Computed values

PBEsol run on ordered Ge0.25Si0.75 (space group #44) finished: formation energy per atom = 0.0 eV/atom
PBEsol run on CaAgP (space group #189) finished: formation energy per atom = -0.8 eV/atom
PBEsol run on GaAl5 (space group C2/m) finished: formation energy per atom = 0.0 eV/atom
SevenNet-0 (machine-learned potential) run on HfZrTiSiO8 (space group #3) finished: formation energy per atom = -3.1 eV/atom